{"formula": "surface-hydroxylated bixbyite-structured Y2O3(111) bearing 3.1 bridge-bonded OH per nm²", "case": "surface Y atom (bonded to 5 O, and to C of the adsorbate; 1.3 Å below the adsorbate-free surface's top heavy atom) beside the adsorbed product of the step OH* + aniline → NHPh* + H2O, coverage 0.52 per nm²", "xc": "PBEsol ΔSCF on r2SCAN+rVV10 geometries", "remark": "its lab check passed, but had no case like this; the product may have lower forms; less sure for a transition metal in a compound", "Y 3d5/2 chemical shift referenced to the substrate's own Y 3d5/2 line [eV]": 0.14}
{"formula": "α-cristobalite SiO2(101) surface with 4.9 single silanol groups per nm²", "case": "Y atom (bonded to 15 C, and to O of the surface) of intact adsorbed YCp3, coverage 0.61 per nm²", "xc": "HSE06 ΔSCF on r2SCAN+rVV10 geometries", "remark": "not checked against measurements; less sure for a transition metal in a compound", "core-level Y 3d5/2 binding-energy shift (relative to Y bonded to 15 C in gaseous YCp3) [eV]": -0.51}
{"formula": "gaseous tris(methylcyclopentadienyl)yttrium (Y(MeCp)3)", "case": "Y atom (bonded to 15 C), isolated molecule", "xc": "RPBE ΔSCF on r2SCAN+rVV10 geometries", "remark": "its lab check passed, but lacked some of these elements; less sure for a transition metal in a compound", "core-level Y 3d5/2 binding-energy shift (relative to Y bonded to 15 C in gaseous YCp3) [eV]": -0.30}